Simulation summary

crystal	symmetry	functional	remark	highest Γ-point phonon frequency [cm^-1]
cubic AgPtCu₄	F-43m	EAM (force field)	without LO-TO splitting	400